Simulation summary

## *RhH(PF$_3$)$_4$ → *Rh(PF$_3$)$_4$ + *H on NH*-precovered Rh(111), 5.7 NH* nm⁻², in-plane cell area 1.57 nm²
harmonic transition-state theory on RPBE//rev-vdW-DF2 results
remark: any barrier to entering the layer is left out; may be too fast, as any rise to the separated fragments isn't counted
log10 of the reaction probability per collision from the gas (300 °C, if the layer doesn't block it): -26.0

## conversion of adsorbed CH$_3$OH to adsorbed CH$_2$OH plus adsorbed hydrogen on Ru(0001) covered beforehand by 1.3 DMPD per nm², 1.59 nm² cell, dmpd: 2,4-dimethylpentadienyl
harmonic transition-state theory on r²SCAN+rVV10//rev-vdW-DF2 results
remark: the same calculation in rev-vdW-DF2 missed its lab check on clean surfaces' barriers; any barrier to entering the layer is left out
log10 of the reaction probability per collision from the gas (300 °C, if the layer doesn't block it): -2.1

## the reaction Mo(CH2CHCH2)Cp(CO)2* → MoCp(CO)2* + CH2CHCH2* on Mo(321) precovered with 1.8 CH2CHCH2 per nm², 1.67 nm² cell
harmonic transition-state theory on RPBE//rev-vdW-DF2 results
remark: the barrier may be far too high, as the path may not begin at the reactant's lowest pose; the layer rearranges into a higher form than its reference, and a lower one may exist; the search may have missed a lower arrangement of the layer; the saddle is mainly another motion than the bond's breaking; may be too fast, as any rise to the separated fragments isn't counted
log10 of the reaction probability per collision from the gas (300 °C, if the layer doesn't block it): -1.5

## reaction Ir(cod)(Cp)* → Ir(cod)* + (Cp)* on Ir(111) precovered with 1.2 (Cp) per nm², 1.61 nm² cell, cod: 1,5-cyclooctadiene
harmonic transition-state theory on RPBE//rev-vdW-DF2 results
remark: any barrier to entering the layer is left out; DFT didn't follow the whole path; may be too fast, as any rise to the separated fragments isn't counted
log10 of the reaction probability per collision from the gas (300 °C, if the layer doesn't block it): -22.5

## SiH$_2$I$_2$* → SiHI$_2$* + H* step on Ni-terminated δ-Ni$_2$Si (100) (indexed with b < a < c) bearing a precoverage of 22.9 Ni per square nanometre, in-plane cell area 1.05 nm²
harmonic transition-state theory on rev-vdW-DF2 results
remark: this method missed its lab check on clean surfaces' barriers; the saddle is mainly another motion than the bond's breaking; further bonds break past the saddle
log10 of the reaction probability per collision from the gas (300 °C): 0.0

## reaction Ni(acac)2* → Ni(acac)* + acac* on Ni/Si-terminated NiSi(111) precovered with 5.2 Cl per nm², 1.54 nm² cell, acac: acetylacetonate
harmonic transition-state theory on optB88-vdW//rev-vdW-DF2 results
remark: the same calculation in rev-vdW-DF2 missed its lab check on clean surfaces' barriers; the layer rearranges into a higher form than its reference, and a lower one may exist; the search may have missed a lower arrangement of the layer; a lower path may have been missed; any barrier to entering the layer is left out; the saddle is mainly another motion than the bond's breaking; may be too fast, as any rise to the separated fragments isn't counted; DFT didn't follow the whole path
log10 of the reaction probability per collision from the gas (300 °C, if the layer doesn't block it): 0.0

## reaction AlH(CH$_3$)$_2$* → AlH(CH$_3$)* + CH$_3$* on Al-terminated θ-CuAl$_2$(001) precovered with 2.2 hfac per nm², 1.83 nm² cell, hfac: hexafluoroacetylacetonate
harmonic transition-state theory on r²SCAN+rVV10//rev-vdW-DF2 results
remark: the same calculation in rev-vdW-DF2 missed its lab check on clean surfaces' barriers; counts from the reactant's rearranged layer; the search may have missed a lower arrangement of the layer
log10 of the reaction probability per collision from the gas (300 °C, if the layer doesn't block it): 0.0